Simulation summary

Within RPBE ΔSCF on r2SCAN+rVV10 geometries, a surface W atom (bonded to 10 W, and to F of the adsorbate; 0.1 Å above the adsorbate-free surface's top heavy atom; one of 7 alike) beside the adsorbed product of the step WF5* → WF4* + F* (earlier: WF6 dissociates at its bond to F) on bare W(110) (coverage 0.88 per nm²) (remark: its lab check passed, but had no case like this; the product may have lower forms) is found to have a W 4f7/2 BE (vs. EF, one-point calibration to experiment) of 31.44 eV and a binding energy offset of the tungsten 4f7/2 photoemission peak from the substrate's own peak of 0.05 eV.